DFT results

| formula | symmetry | functional | result |
|---|---|---|---|
| Hf₂Zr₃TaN₆ | #12 | r²SCAN | formation energy -1.77 eV per atom |
| ScHf₄Co₅ | #123 | r²SCAN | mean Bader basin volume (Sc) 11.0 Å³; mean Bader basin volume (Hf) 14.0 Å³; mean Bader basin volume (Co) 18.3 Å³ |